optB88-vdW//r²SCAN+rVV10 gives the reaction [C4H9S]* + MoO2Cl2 → Cl* + [C4H9S]MoO2Cl at a full inhibitor layer of butanethiol (bound by BuSH → C4H9S* + ½ H2; 5.0 per nm²) on (2×1) oxygen-covered Mo(110) surface (½ ML in threefold sites) (1.82 nm² surface unit cell) (remark: not checked against measurements; from a constrained structure, not a true saddle; the top may be a constrained point on the way into the layer) a transition-state energy (relative to the separated reactants) of 0.69 eV. r²SCAN+rVV10 predicts that the reaction Ru(EtCp)2 → C14H17Ru* + H* (by C-H scission; Ru(EtCp)2 = bis(ethylcyclopentadienyl)ruthenium) at a full inhibitor layer of chlorotrimethylsilane (bound by SiMe3Cl → SiC3H8Cl* + ½ H2; 2.5 per nm²), less one molecule per cell, on bare Ru(0001) (1.57 nm² cell) (remark: not checked against measurements; the inhibitors move aside, over an unknown barrier) has a transition-state energy (relative to the separated reactants) of -0.19 eV, an activation barrier (from the adsorbed state) of 0.30 eV, a shift of the transition-state energy by the inhibitor (inhibited less uninhibited surface, each at its best site) of 2.11 eV and a reaction energy (from the separated reactants to the adsorbed products) of -0.86 eV. optB88-vdW//r²SCAN+rVV10 gives the reaction [C5H7O2]* + RuCpEt(CO)2 → Et* + [C5H7O2]Ru(C5H5)(CO)2* (RuCpEt(CO)2 = dicarbonyl(cyclopentadienyl)(ethyl)ruthenium) at a full inhibitor layer of acetylacetone (enol) (bound by Hacac → C5H7O2* + ½ H2; 3.4 per nm²) on clean TiN (100) facet (1.78 nm² surface unit cell) (remark: not checked against measurements; from a constrained structure, not a true saddle) a transition-state energy (relative to the separated reactants) of 4.25 eV. optB88-vdW//r²SCAN+rVV10 predicts that the reaction Ru(tmm)(CO)3 → Ru(tmm)(CO)2* + CO (Ru(tmm)(CO)3 = tricarbonyl(trimethylenemethane)ruthenium) at a full inhibitor layer of 3-hexyne (bound by hexyne + H* → C6H11*; 2.7 per nm²), less one molecule per cell, on a-WO₃ surface (4.1 OH nm⁻²) representing the native oxide of tungsten (1.46 nm² surface unit cell) (remark: not checked against measurements; from a constrained structure, not a true saddle; one patch of a glass that a learned potential made) has a transition-state energy (relative to the separated reactants) of 1.05 eV, an activation barrier (from the adsorbed state) of 1.95 eV and a shift of the transition-state energy by the inhibitor (inhibited less uninhibited surface, each at its best site) of 0.31 eV. r²SCAN+rVV10 predicts that the reaction Hf(NEtMe)4 → Hf(NEtMe)3* + NEtMe* (Hf(NEtMe)4 = tetrakis(ethylmethylamido)hafnium) on amorphous HfO₂ with 6.7×10¹⁴ OH/cm² (1.19 nm² surface unit cell) (remark: this method missed its lab check on barriers; one patch of a glass that a learned potential made) has a transition-state energy (relative to the separated reactants) of -0.91 eV. r²SCAN+rVV10 gives the reaction N-H* + Ru(EtCp)2 → N-Ru(EtCp)* + EtCpH (Ru(EtCp)2 = bis(ethylcyclopentadienyl)ruthenium) at a full inhibitor layer of phenol (bound by phenol → C6H5O* + H*; 1.7 per nm²) on a-Si₃N₄ slab terminated by NH₂ (4.3 nm⁻²) and NH (4.3 nm⁻²) (1.16 nm² surface unit cell) (remark: not checked against measurements; its edge-sharing tetrahedra may be unusually reactive; one patch of a glass that a learned potential made; the slab has a lower form) a transition-state energy (relative to the separated reactants) of 1.70 eV, an activation barrier (from the adsorbed state) of 2.77 eV, a shift of the transition-state energy by the inhibitor (inhibited less uninhibited surface, each at its best site) of 0.09 eV, a reaction energy (from the separated reactants to the adsorbed products) of 0.96 eV and a reaction energy (from the separated reactants to the separated products) of 1.91 eV. r²SCAN+rVV10 predicts that the reaction [C2H2N3]* + Ru(tmm)(CO)3 → [C2H2N3]Ru(tmm)(CO)2* + CO (Ru(tmm)(CO)3 = tricarbonyl(trimethylenemethane)ruthenium) at a full inhibitor layer of 1,2,4-triazole (bound by triazole → C2H2N3* + ½ H2; 5.4 per nm²), less one molecule per cell, on Cu (111), bare (1.48 nm² surface unit cell) (remark: not checked against measurements; a spectator ligand has slipped on or left its metal; an unconfirmed saddle; its electronic state is in doubt; the top may be a constrained point on the way into the layer) has a transition-state energy (relative to the separated reactants) of 1.00 eV and an activation barrier (from the adsorbed state) of 1.61 eV. ωB97M-V//r²SCAN+rVV10 with a CCSD(T) cluster correction predicts that the reaction Ge-H* + B2H6 → Ge-B2H5* + H2 on Ge(100)-(2×1), with one H on each dimer atom (1.28 nm² cell) (remark: r2SCAN+rVV10 missed its lab check on barriers; a higher saddle may lie on the way; other bonds change too; the saddle may be that of another motion) has a transition-state energy (relative to the separated reactants) of 1.24 eV. ωB97M-V//r²SCAN+rVV10 predicts that the reaction [C7H17NO2Si]H* + Ru(EtCp)2 → [C7H17NO2Si]Ru(EtCp)* + EtCpH (Ru(EtCp)2 = bis(ethylcyclopentadienyl)ruthenium) at a full inhibitor layer of (3-aminopropyl)triethoxysilane (bound by APTES + H* → SiC7H18NO2* + C2H6O; 0.7 per nm²) on methylated amorphous SiO2 (a model of SiOCH), with 2.8 Si-CH3 and 1.4 OH per nm² (1.45 nm² cell) (remark: not checked against measurements; an unconfirmed saddle; one patch of a glass that a learned potential made; the slab may have a lower form) has a transition-state energy (relative to the separated reactants) of 1.84 eV and an activation barrier (from the adsorbed state) of 2.78 eV. r²SCAN+rVV10 gives the reaction [C6H6N]* + MoO2Cl2 → Cl* + [C6H6N]MoO2Cl at a full inhibitor layer of aniline (bound by aniline → C6H6N* + ½ H2; 3.5 per nm²) on W(110), with half a layer of O in threefold hollows (2×1) (1.70 nm² cell) (remark: not checked against measurements; an unconfirmed saddle) a transition-state energy (relative to the separated reactants) of 0.99 eV and an activation barrier (from the adsorbed state) of 1.41 eV. optB88-vdW//r²SCAN+rVV10 predicts that the reaction MoO2Br* + H2 → MoHOBr(OH)* on a-MoO₃:OH (4.1 nm⁻², Mo native-oxide model) after MoO₂Br₂ chemisorption, O-H* + MoO₂Br₂ → O-MoO₂Br* + HBr (1.46 nm² surface unit cell) (remark: not checked against measurements; from a constrained structure, not a true saddle; one patch of a glass that a learned potential made; the precursor's own reaction is doubtful; the reference surface relaxed to a lower form) has a transition-state energy (relative to the separated reactants) of 1.84 eV. HSE06-D3(BJ)//r²SCAN+rVV10 gives the reaction MoO2Cl2 → MoO2Cl* + Cl* at a full inhibitor layer of 3-hexyne (bound by hexyne + H* → C6H11*; 2.8 per nm²), less one molecule per cell, on wurtzite CoO(0001) with 5.7 bridging OH per nm² (a model of cobalt's native oxide) (1.40 nm² cell) (remark: not checked against measurements; a lower path may exist; a surface atom is drawn up, over an unknown barrier; the reference layer relaxed to a lower form; the top may be a constrained point on the way into the layer) a transition-state energy (relative to the separated reactants) of -0.33 eV and a shift of the transition-state energy by the inhibitor (inhibited less uninhibited surface, each at its best site) of 2.23 eV. r²SCAN+rVV10 gives the reaction [C5H14NSi]* + CoCp(CO)2 → C5H5* + [C5H14NSi]Co(CO)2* (CoCp(CO)2 = dicarbonyl(cyclopentadienyl)cobalt) at a full inhibitor layer of (dimethylamino)trimethylsilane (bound by SiMe3(NMe2) → SiC5H14N* + ½ H2; 2.0 per nm²) on Co (0001), bare (1.47 nm² surface unit cell) (remark: not checked against measurements; from a constrained structure, not a true saddle) a transition-state energy (relative to the separated reactants) of 0.98 eV and an activation barrier (from the adsorbed state) of 2.74 eV. r²SCAN+rVV10 predicts that the reaction [C4H9S]* + Ru(tmm)(CO)3 → [C4H9S]Ru(tmm)(CO)2* + CO (Ru(tmm)(CO)3 = tricarbonyl(trimethylenemethane)ruthenium) at a full inhibitor layer of butanethiol (bound by BuSH + NH2* → C4H9S* + NH3; 3.4 per nm²) on Si(100)-2×1 fully covered by H–Si–Si–NH₂ dimers with the same orientation along the row (1.18 nm² surface unit cell) (remark: not checked against measurements; a spectator ligand has slipped on or left its metal; an unconfirmed saddle) has a transition-state energy (relative to the separated reactants) of 1.70 eV and an activation barrier (from the adsorbed state) of 2.17 eV. r²SCAN+rVV10 gives the reaction [C8H17O3P]H* + MoCl5 → [C8H17O3P]MoCl4* + HCl at a full inhibitor layer of octylphosphonic acid (bound by OctPO3H2 → OctPO3H2*; 4.5 per nm²), less one molecule per cell, on amorphous Al₂O₃ with 7.2×10¹⁴ OH/cm² (1.11 nm² surface unit cell) (remark: not checked against measurements; from a constrained structure, not a true saddle; one patch of a glass that a learned potential made; the products lie above the transition state; the reference layer relaxed to a lower form; the slab has a lower form) a transition-state energy (relative to the separated reactants) of -0.73 eV.